Calculated properties

| Crystal | Space group | Method | Remark | Enthalpy of formation [eV per atom] |
|---|---|---|---|---|
| B3Ti | No. 166 | PBEsol | - | -0.6 |
| InMg3Sn4 | No. 47 | PBEsol | - | -0.1 |
| Bi2HgSn | No. 131 | HSE06 | doubtful: it includes the strain energy of another functional's geometry | 0.2 |
| Ba2CoF6 | No. 139 | PBEsol | - | -3.2 |